{"formula": "CuZn2AlS4", "sg": "I-42m", "xc": "DD-r2SCANH", "calculated bandgap [eV]": 3.5}
{"formula": "Hf2ZrTi3Nb3Ga3", "sg": "Cmm2", "xc": "PET-OMAD-S (machine-learned potential)", "mean atomic volume [Å^3/atom]": 17}
{"formula": "TaNbSi3As", "sg": "Cm", "xc": "DFT (PBEsol)", "mean atomic volume [Å^3/atom]": 16}
{"formula": "Ba2Ag", "sg": "I4/mmm", "xc": "PET-OMAD-S (machine-learned potential)", "B0 [GPa]": 15}
{"formula": "SnPb2O4", "sg": "P1", "xc": "DSH+SOC", "calculated bandgap [eV]": 3.3}
{"formula": "Ti3Ir2In3", "sg": "P-62m", "xc": "HSE06 hybrid DFT", "electronic density of states near the Fermi level (within about 0.2 eV) [states/eV per atom]": 0.173}
{"formula": "Rh2PdAl", "sg": "I4/mmm", "xc": "DFT (PBEsol)", "mean atomic volume [Å^3/atom]": 14}
{"formula": "Li2Cu", "sg": "P4/mmm", "xc": "r2SCAN-L", "electronic density of states near the Fermi level (within about 0.2 eV) [states/eV per atom]": 0.353}
{"formula": "CsRbK2I4", "sg": "P2/m", "xc": "MS-PBEl", "mean atomic volume [Å^3/atom]": 54}
{"formula": "MgPb2SSe2", "sg": "Cmc21", "xc": "BLYP", "remark": "doubtful: it relaxed to a cell whose proportions differ from the given one's by over 8%", "electron effective mass m* [m₀]": 0.45}
{"formula": "TiTe2Se", "sg": "P21/m", "xc": "HSE06+D3(BJ)", "electronic density of states near the Fermi level (within about 0.4 eV) [states/eV per atom]": 0.183, "enthalpy of mixing ΔH_mix from the P21/m end members TiSe3 and TiTe3 [meV/atom]": -28.53}
{"formula": "GeBi2STe3", "sg": "R3m", "xc": "mBEEF", "remark": "doubtful: it includes the strain energy of another functional's geometry", "heat of formation [eV per atom]": -0.2}